* gas-phase reaction GaH2Et → GaHEt + H: ωB97M-V//PBE0-D3(BJ) (remark: not checked against measurements) bond-breaking enthalpy at 298 K 335.7 kJ mol⁻¹, Gibbs free energy of reaction at 298 K and 1 bar 302 kJ mol⁻¹, Gibbs free energy of reaction at 500 K and 1 bar 277 kJ mol⁻¹, Gibbs free energy of reaction at 700 K and 1 bar 252 kJ mol⁻¹